DFT results

- OsSi in Pm-3m, Os on Si's site: DFT-PBEsol on-site magnetic moment of the Os point defect, component along the net moment of the supercell 0.68 μ_B